{"formula": "Ag8F28MoSc3Zn4", "sg": "#6", "xc": "HSE06", "calculated band gap [eV]": 2.34}
{"formula": "AuBa2Bi", "sg": "#225", "xc": "r2SCAN", "formation energy [eV per atom]": -1.04}